First-principles data

HSE06 hybrid DFT predicts that a neutral selenium-on-sulfur antisite (Se_S) (site 1 of 2) in MnGa₂S₂Se₂ in #1 (35-atom simulation cell) has a computed largest energy gap near the Fermi level of 2.770 eV, a computed HOMO-LUMO gap of 2.770 eV, a net spin magnetic moment per cell of 25 Bohr magnetons and a maximum spin magnetic moment on a single atom of 4.489 Bohr magnetons.
HISS predicts that magnesium manganese fluoride (MgMnF₄) in #15 has an electron effective mass m* of 0.54 mₑ.
DFT-LDA predicts that the neutral gallium vacancy (V_Ga) (site 4 of 6) in Ga₆Al₂N₃As₅ in #1 (relative to the pure elements, supercell of 32 atoms) (remark: doubtful: it includes the strain energy of another functional's geometry) has a formation energy E_f of 1.82 eV.
GGA-PBEsol gives a nickel atom occupying a palladium lattice site (Ni_Pd) (12-fold site) in intermetallic MnPd₅Ga in #123 (substitution level 1/20) a lattice parameter a of 3.923 Å, a lattice constant c of 6.792 Å, an average of the 12 shortest interatomic distances from the doping site of 2.701 Å and a per-atom volume change ΔV/V0 of -0.945 %.
r2SCAN meta-GGA gives intermetallic Mn₃CoFe₆Ni₆ in #107 a magnetic moment per atom of 2.09 Bohr magnetons per atom.
r2SCAN meta-GGA gives an iron atom occupying a vanadium lattice site (Fe_V) (next to 2 Al, 6 Cr and 6 V) in intermetallic V₆Cr₅Al in #71 (8.33% Fe-doped) a lattice parameter a of 4.078 Å, a unit cell dimension b of 5.843 Å, a lattice constant c of 12.39 Å, an average of the 14 shortest interatomic distances from the doping site of 2.669 Å and a per-atom volume change ΔV/V0 of -1.214 %.
MS-PBEl predicts that a (112̄0)-cut slab of CaGe₂ (calcium digermanide) (≈10-Å-thick layer) has an electronic DOS in a window of about ±0.2 eV centered on the Fermi energy of 0.540 states/eV per atom.
r2SCAN0 predicts that CsRb₂Au₃SbAs in #8 (remark: doubtful: it includes the strain energy of another functional's geometry) has an E_mix (ref. CsRb₂Au₃Sb₂ and CsRb₂Au₃As₂, both R3̄m) of 1.029 meV per atom.
GGA-PBEsol gives a sodium atom occupying a rubidium lattice site (Na_Rb) in RbICl in #2 (substitution level 1/10) a computed largest energy gap near the Fermi level of 1.844 eV and a computed HOMO-LUMO gap of 1.844 eV.
HSE06 hybrid DFT predicts that HfZr₃CN₃ (110) in #99 (4.6-Å-thick slab) has a work function Φ of 2.22 eV.
SCAN predicts that the neutral oxygen vacancy (V_O) (site 3 of 4) in cesium lithium cadmium oxide (CsLiCd₃O₄) in #8 (relative to the pure elements, supercell of 27 atoms) (remark: doubtful: it includes the strain energy of another functional's geometry) has a formation energy E_f of 3.27 eV.
SCAN+rVV10 gives intermetallic Sc₂RuSn (110) in #123 (6.8-Å-thick slab) a work function Φ of 4.11 eV.
PET-OMAD-S (machine-learned potential) gives InSn2Te3 in P-3m1 a volume of 30.3 Å^3/atom.
HSE06 hybrid DFT predicts that a germanium atom occupying a cadmium lattice site (Ge_Cd) in stannite-type Cu₂CdSiTe₄ (substitution level 1/4) (remark: doubtful: the k-mesh, or the interpolation on it, may be too coarse) has a computed largest energy gap near the Fermi level of 0.256 eV and a computed HOMO-LUMO gap of 0.256 eV.
SOGGA11-X gives Cd2Ta2O7 in C2/m a computed Eg of 6.61 eV. Experiment gives Cd2Ta2O7 (Fd-3m) a band gap of 3.35 eV.
rVV10 gives a tungsten atom occupying a titanium lattice site (W_Ti) in D019 trititanium aluminide (substitution level 1/18) (remark: doubtful: it includes the strain energy of another functional's geometry) an energy of substitution of 0.45 eV.